Calculated properties

thortveitite-type indium digermanate (C2/m, No. 12), Re_In, 1 in 6 by r2SCAN+D3(BJ)-ATM (remark: doubtful: the moment doesn't fit the electron count, so bands are partly filled on this k-mesh) => theoretical largest Eg near the Fermi energy 2.172 eV, theoretical energy gap between occupied and unoccupied states 0.000 eV; vs experimental value: undoped In2Ge2O7 (C2/m): band gap 4.43 eV
N2 Si1 (Pa3̄, No. 205), As_Si, 1 in 8 by DSH (remark: doubtful: a hybrid seldom loses a moment, so this one has probably kept a false state from its start) => theoretical largest Eg near the Fermi energy 2.883 eV, theoretical energy gap between occupied and unoccupied states 0.000 eV, cell spin magnetic moment 0.111 μ_B, largest on-site spin moment 0.023 μ_B
As2 Cu3 K2 Rb1 (R3̄m, No. 166) by r2SCAN+rVV10 => theoretical largest Eg near the Fermi energy 1.305 eV, theoretical energy gap between occupied and unoccupied states 1.305 eV
1T-titanium disulphide, Si_Ti, 1 in 9 by HSE06+D3(BJ) => theoretical largest Eg near the Fermi energy 0.339 eV, theoretical energy gap between occupied and unoccupied states 0.339 eV; vs experimental value: undoped TiS2 (C6, P-3m1): optical gap 0.7 eV (298 K, Ti1+xS2, x near 0)